- O vacancy decorated with 2 H atoms in the interfacial region of HfSiO$_{4}$ on Si(001), d = 0.4 Å from interface 1 (upper Si(001)/a-HfSiO$_{4}$ interface) into amorphous HfSiO$_{4}$: DFT-HSE06 (remark: one site in one model; one charge is only metastable; the passivant doesn't stay bonded at the defect; this method missed its lab check) E(+1/0) − E$_{V}$, with E$_{V}$ of Si -0.22 eV
- Si vacancy near the Si$_{4}$O$_{5}$N$_{2}$/Si(001) interface, d = 1.0 Å into Si from interface 1, site coordinated by 1 O and 3 Si atoms: TASK (remark: one site in one model; one charge is only metastable; a nearby site is lower; a lower state of another sort isn't counted; the same calculation in HSE06 missed its lab check) E(0/-1) − E$_{V}$, with E$_{V}$ of Si 1.15 eV